First-principles data

[rev-vdW-DF2] hydroxyl-terminated bixbyite Y2O3(111) with 3.1 bridging OH groups per square nanometer, band of the Y-O stretch of O bonded to Mo and Y (mixed with the Mo-Cl stretch of Cl bonded to Mo; one mode per cell) at the reacting site after the step O-H* + MoO2Cl2 → O-MoO2Cl* + HCl, lateral cell size 1.9 nm² (remark: such values missed their lab check in r2SCAN+rVV10; the product may have lower forms): band position (harmonic approximation) = 332 1/cm
[rev-vdW-DF2] breakdown of OCCH2CO already adsorbed on iridium (100) into CH2CO* and CO* (remark: this method missed its lab check): forward activation barrier from the adsorbed reactant = 0.57 eV
[r2SCAN meta-GGA] oxygen vacancy near the Al2SiO5/GaN(0001) interface, interface 1, GaN (0001) (Ga face)/amorphous Al2SiO5, d = 2.6 Å into the Al2SiO5, site bonded to 2 Si atoms (remark: one site in one model; a metastable level in HSE06; a nearby site is lower; a lower state of another sort isn't counted; not converged with the cell's size; the same calculation in HSE06 missed its lab check): (+1/0) charge transition level above the VBM of GaN = 1.61 eV
[HSE06 hybrid DFT] ZnInGaO4 (R3m, no. 160), strontium dopant on an indium site, ordered cell, defect charge -1 (remark: its small supercell probably lowers the symmetry): on-site IFC of Sr (softest axis) = 6.1 eV/Å², intermediate principal value of the onsite force-constant tensor Φ_ii of the strontium atom = 14.3 eV/Å², largest eigenvalue of the on-site force-constant matrix of Sr = 14.3 eV/Å²
[r2SCAN meta-GGA] polar orthorhombic (Pca21) Hf0.5Zr0.5O2 with Lu on 6.25% of the cation sites and compensating vacancies on 1.56% of the O sites, (001) film at +2% biaxial strain, one quasi-random Hf15Zr15Lu2O63 cell, uniform polarization reversal with the polar and spacer layers swapping roles (remark: the same calculation in r2SCAN+rVV10 missed its lab check; real films switch at far lower fields): E_c,int from the path's maximum slope, forward direction = 30.8 MV/cm, intrinsic E_c from the steepest slope of the path (backward) = 24.4 MV/cm
[HSE06-D3(BJ)//r²SCAN+rVV10] surface-fluorinated α-Al2O3(0001), 10.2 F nm⁻², ligand transfer F* + SiCl4 → Cl* + SiFCl3, which hands Cl to a top Al atom (originally bonded to 2 O and 2 F; already with 1 Cl in place of as many F), lateral cell area of 1.37 nm² (remark: not checked against measurements; the starting surface has a lower form): adsorption energy E_ads prior to reaction, with negative values for exothermic adsorption = -0.43 eV, ΔE from separated reactants to adsorbed products, prior to desorption = 0.31 eV, net reaction energy including product desorption, relative to the separated reactants, for the lowest-energy surface form found = 0.61 eV
[r²SCAN+rVV10] Nd/Al co-doped BaTiO3 perovskite (4 Nd replacing Ba and 4 Al replacing Ti per 8 f.u.), one special quasirandom structure, stress-free, monoclinic Cc (remark: not checked against measurements): average bond length d_av of Al = 1.933 Å, shortest nearest-neighbour bond length at Al sites = 1.896 Å, effective coordination number (ECoN) of Al = 6, maximum displacement of aluminum atoms from their ideal sites = 0.03 Å, maximum displacement of oxygen atoms from their ideal sites = 0.28 Å
[r²SCAN+rVV10] regular-density glassy SiO2 (structure created by bond switching), one HF molecule, at one cell's bottleneck, in a ring of 7 Si and 7 O atoms, centred 2.38 Å from the nearest atom of the undisturbed glass, closest contact H to O 1.57 Å, at the transition state (remark: the glass is a bond-switching model): highest harmonic vibrational wavenumber of the guest in the rigid glass = 3530 1/cm, 2nd highest harmonic eigenfrequency of the guest with the glass immobilised = 780 1/cm, 3rd highest guest harmonic frequency in the frozen-host approximation = 660 1/cm, 4th largest harmonic wavenumber of the guest species with the host immobilized = 280 1/cm, 5th largest harmonic wavenumber of the guest species with the host immobilized = 180 1/cm
[r²SCAN+rVV10] a-Si:H (10% H, H12Si108 cell), reaction Si-H + NH3 → Si-NH2 + H2 of one molecule with one Si-H bond, for a typical Si–H bond of 1.5 Å, d(Si–H) = 1.50 Å and d(Si–Si) = 2.33, 2.35, 2.48 Å at the attacked Si, departing H coordinated to 1 Si (remark: not checked against measurements; a learned potential made the glass; other bonds change too; some cells of the glass have a lower form; the molecule is no longer intact at the start): pre-reactive complex energy relative to the separated reactants (free molecule and empty glass) = 0.62 eV
[HSE06 hybrid DFT] a Ge vacancy near the interface of SiO2 on Ge(001), 2.0 Å into the Ge from interface 1, at a site bonded to 4 Ge (remark: one site in one model): M_tot (spin) for charge state -3 = 1 μB, nearest Ge–Ge spacing across the vacancy for q = -3 = 3.02 Å, highest Hirshfeld atomic spin density, on Ge, q = -3 = 0.16 μB
[r²SCAN+rVV10] single Pt atom adsorbed on Si(111) with a monolayer of F (one atop each top-layer Si atom) (remark: the saddle lies beneath the surface; an idealized termination): d_TS(ad–Si), shortest, lowest-barrier hop = 2.27 Å, saddle-point height over the outermost atom of the clean surface, lowest-energy hopping path = -3.64 Å, q_Bader(TS), lowest-barrier hop = -1.20 e, abs(μ_spin) on the adatom (Hirshfeld, easiest-hop saddle) = 0.00 μB
[r²SCAN on HSE06 geometries] HfSiO4 (I41/amd), Ti on Hf's site, charge -1, spin 1/2, about D2d symmetry, nucleus: O with 1 Si at 1.62 Å and 2 Hf at 2.12 to 2.25 Å, 4.05 Å from the atom with the most spin, mean of 8 alike: spin-up minus spin-down electron count in the atom's Voronoi cell = 0.000 electrons
[PBEsol on r²SCAN+rVV10 geometries] F-for-O substitution at the (21-30) 180° domain wall of wurtzite-structure ZnO, kinked IDB*, kink spacing 2½ cells, migrating by kink motion, charge state +1, one defect per 89 Å² of wall (remark: not checked against measurements; uncorrected for its images' field, which can attract the wall): domain-wall step barrier through the defect, easier direction = 0.319 eV, activation energy of the single wall step that crosses the defect, taken in the harder direction = 0.321 eV, highest overall energy barrier for domain-wall motion past the defect in the easier direction = 0.631 eV, overall DW propagation barrier across the defect site (harder direction) = 0.675 eV
[r²SCAN molecular dynamics] amorphous HfO2 with 6.7 OH per nm², then with OH replaced by Cl at 5.0 per nm², recoil ejection of Cl from the surface, individual trajectory of chlorine recoiling perpendicularly outward from 2.01 Å below the slab's highest atom, initial kinetic energy 7.69 eV, 3 Cl–Hf bonds to the surface, 0 K, 1.19 nm² cell (remark: the fragment may still share charge with the slab where its flight was stopped; a learned potential made the glass): elevation of Cl relative to its starting height at an elapsed time of 75.82 fs = 3.53 Å, elevation of Cl relative to its starting height at an elapsed time of 90.82 fs = 4.03 Å, elevation of Cl relative to its starting height at an elapsed time of 105.82 fs = 4.50 Å
[optB88-vdW//rev-vdW-DF2] the reaction MoCp2Cl2* → MoCp2Cl* + Cl* on Mo(110) precovered with 1.7 (Cp) per nm², 1.75 nm² cell (remark: the same calculation in rev-vdW-DF2 missed its lab check on clean surfaces' barriers; the path may rise further; any barrier to entering the layer is left out; only an estimate, as no saddle converged; further bonds break past the saddle): E_a,app (from the gas-phase reactant) = -2.07 eV
[r2SCAN meta-GGA] amorphous In-Zn oxide (In:Zn = 1:1), O atom (bonded to 2 In and 2 Zn at 1.97 to 2.20 Å), defect-free, quenched sample 7 (remark: such values missed their lab check; a learned potential made the glass): ¹⁷O quadrupole coupling C_Q (eQV_zz/h) = -2.13 MHz, η (EFG) = 0.72
[HISS] N_O near the SiO2/Al0.25Ga0.75N polar-face interfaces, interface 2, Al0.25Ga0.75N (000-1) (N face)/amorphous SiO2, d = 1.2 Å into the SiO2, site bonded to 2 Si atoms (remark: one site in one model; a metastable level in HSE06; the same calculation in HSE06 missed its lab check): (0/-1) charge transition level above the VBM of Al0.25Ga0.75N = 2.24 eV
[transition-state theory on rev-vdW-DF2//r²SCAN+rVV10] (111) surface of germanium with one F atop every top-layer Ge atom, etch step (*Ge)2GeF2 + Cl2(g) → (*Ge)GeClF2 + *GeCl (Cl2 breaking the Ge-Ge back bond; once the site has reacted with 1 F2), lateral cell area of 1.25 nm² (remark: r2SCAN+rVV10 missed its lab check on barriers; a lower path may exist; an adsorbed atom starts beneath the surface): log10 of the gas-surface reaction rate per open site in s⁻¹ at 1 Torr and 25 °C, gas phase as the initial state = -3.9, log10 of the gas-surface reaction rate per open site in s⁻¹ at 1 Torr and 250 °C, gas phase as the initial state = -1.2, log10 of the gas-surface reaction rate per open site in s⁻¹ at 1 Torr and 600 °C, gas phase as the initial state = 0.4, log10 of the surface reaction rate constant in s⁻¹ at 25 °C, from the adsorbed state = 3.3, log10 of the surface reaction rate constant in s⁻¹ at 250 °C, from the adsorbed state = 7.1
[transition-state theory with Eckart tunneling on PBE0-D3(BJ)//ωB97X-D3(BJ)] gas-phase ligand exchange Rh(hfac)(CO)2 + BH3 → RhH(CO)2 + BH2OC(CF3)(CHC(CF3)(O)), hfac: hexafluoroacetylacetonate (remark: not checked against measurements; one step's saddle wasn't found in DFT; overstated, as the saddle lies below the reactants): log₁₀ of the rate coefficient in cm³ molecule⁻¹ s⁻¹ at 100 °C in the high-pressure limit = -9.3, log₁₀ of the rate coefficient in cm³ molecule⁻¹ s⁻¹ at 200 °C in the high-pressure limit = -9.8, log₁₀ of the rate coefficient in cm³ molecule⁻¹ s⁻¹ at 300 °C in the high-pressure limit = -10.3, log₁₀ of the rate coefficient in cm³ molecule⁻¹ s⁻¹ at 400 °C in the high-pressure limit = -10.8
[harmonic transition-state theory on r²SCAN+rVV10//rev-vdW-DF2] the reaction Ni(CO)4* → Ni(CO)3* + CO* on Ni-terminated δ-Ni2Si(100) (axes b < a < c) precovered with 3.8 CO per nm², 1.05 nm² cell (remark: the same calculation in rev-vdW-DF2 missed its lab check on clean surfaces' barriers; the layer rearranges into a higher form than its reference, and a lower one may exist; it may split as it lands; only an estimate, as no saddle converged; may be too fast, as any rise to the separated fragments isn't counted): base-10 logarithm of the forward reaction rate constant in s⁻¹ at 200 °C = 12.2, base-10 logarithm of the forward reaction rate constant in s⁻¹ at 300 °C = 12.2, base-10 logarithm of the forward reaction rate constant in s⁻¹ at 400 °C = 12.3
[HSE06 on r²SCAN geometries] amorphous InGaZnO_x (In/Ga/Zn molar ratio 2/1/1), In atom (bonded to 5 O; to 6 O without the defect; 2.84 Å from the defect) at an O vacancy with one H 2.6 Å away (charge -1; as H on metal; the missing O was bonded to 3 In; the metals nearest to the vacant site are In at 1.7 Å, In at 1.8 Å, In at 2.3 Å, In at 3.1 Å and Ga at 3.4 Å) (remark: such values missed their lab check, which had only other elements; a learned potential made the glass; it may ionize in a larger cell; metals trap two of the electrons, and in HSE06 such forms are almost never as stable as charge +1): indium-115 quadrupolar coupling C_Q = 265 MHz
[PBE0-D3(BJ)//ωB97X-D3(BJ)] the gas-phase dissociative ionization e⁻ + P(NHMe)3 → P(NHMe)2 + NHMe⁺ (rearranged) + 2 e⁻ (remark: not checked against measurements): thermodynamic energy threshold E_thr at 0 K = 9.22 eV
[r²SCAN on HSE06 geometries] MgO, sodium dopant on a magnesium site neighboring a magnesium vacancy, charge 0, spin 3/2, about Cs symmetry, nucleus: Na with 6 O at 2.21 to 2.25 Å, part of the defect, 2.25 Å from the atom with the most spin: ²³Na nuclear quadrupole coupling constant = -1.57 MHz, spin-up minus spin-down electron count in the atom's Voronoi cell = -0.003 electrons
[DD-RSH-CAM] α-Si3N4 (P31c, no. 159), carbon dopant on a silicon site, Wyckoff position 6c, coordinated by 4 N at an average distance of 1.74 Å: (+1/0) donor level above the valence band = 1.15 eV, (+1/0) donor level below the conduction band = 6.11 eV
[optB88-vdW//rev-vdW-DF2] dissociation of adsorbed Me-amd into CH3NC(CH3)NCH2* and H* on Co/Si-terminated CoSi2(110), Me-amd: N,N'-dimethylacetamidinate (remark: not checked against measurements): reaction energy with each species adsorbed separately = -0.14 eV
[PBEsol on r²SCAN+rVV10 geometries] a shorted capacitor of tetragonal (P4mm) PbTiO3 (001) between Rh(001) electrodes, 16 cation planes thick, ending in TiO2 below and PbO above, fcc Rh strained to fit the film, abrupt single-domain model (remark: not checked against measurements): net energy change on reversing the polarization from down to up = -0.75 J/m2
[r²SCAN+rVV10 on r²SCAN geometries] pristine In0.5Ga0.5As(110), recoil ejection of In from the surface, velocity given to the In atom at 50° from the outward normal, random unshadowed azimuth, In-As bonds to the surface: 3, 0.71 Å beneath the highest atom, 1.46 nm² cell, T = 0 K (remark: not checked against measurements): ΔE for removal of neutral In to infinity (all atoms frozen) = 5.56 eV
[PBEsol on HSE06 geometries] rutile GeO2, aluminum dopant on a germanium site neighboring a gallium dopant on a germanium site, charge 0, spin 1, about Cs symmetry, nucleus: O with 3 Ge at 1.89 to 1.90 Å, 4.91 Å from the atom with the most spin, mean of 2 alike (remark: not a gapped ground state in this method): a_iso(¹⁷O) = -1.10 MHz, anisotropic part b of the ¹⁷O hyperfine interaction (A∥ = a_iso + 2b) = -3.23 MHz, nuclear quadrupole coupling constant of ¹⁷O = 7.06 MHz, spin-up minus spin-down electron count in the atom's Voronoi cell = 0.041 electrons
[optB88-vdW//rev-vdW-DF2] H-elimination step BH2N(C(CH3)(NCH3))(CH3)(ad) → BHN(C(CH3)(NCH3))(CH3)(ad) + H(ad) on Ru(0001) (remark: the same calculation in rev-vdW-DF2 missed its lab check; a lower, chelated state may have been missed): forward activation barrier from the adsorbed reactant = 0.18 eV
[DFT (PBEsol)] Pt_3/θ-TaN(0001) with 1 ML NH occupying the next N sites, lowest-energy structure found, unreacted with the surface (remark: the same calculation in r2SCAN+rVV10 missed its lab check; rests on an intact structure that is metastable against reacting with the surface; an idealized termination): cluster binding energy per atom vs. separated adatoms on the surface (positive = bound) = 1.40 eV, energy to remove one atom from the cluster as an isolated adatom = 2.26 eV, excess energy per atom relative to the bulk metal = 2.74 eV
[ωB97X-D3(BJ)] protonolysis reaction Si(CH3)4(g) + CH3CH2OH(g) → Si(CH3)3(OCH2CH3)(g) + CH4(g): S(products) − S(reactants) at 298 K and 1 bar = -7.6 J/(mol K), ΔZPE of reaction = -2.7 kJ/mol
[RPBE + harmonic transition-state theory on rescaled r²SCAN geometries and vibrations] Nb2N (P-31m, no. 162), oxygen interstitial migration, 1 bar O2 atmosphere, fastest transport direction, lying in the (001) plane, ideal dilute solution assumed, compound formation excluded (remark: not checked against measurements; beyond the dilute limit, so only a formal value): log10 permeability in atoms/(m·s) at 100 °C = 21.2, log10 permeability in atoms/(m·s) at 400 °C = 19.5, log10 permeability in atoms/(m·s) at 800 °C = 18.8